Calculated properties

LDA predicts that zinc-blende GaSb (F-43m) has a longitudinal speed of sound in a polycrystal of 4.132 km/s, a transverse speed of sound in a polycrystal of 2.377 km/s and an elastic Debye temperature of 259.6 K. Experiment gives GaSb (F-43m) a longitudinal speed of sound of 4.3 km/s, a transverse speed of sound of 2.52 km/s and a Debye temperature of 267 K (sphalerite, 298 K).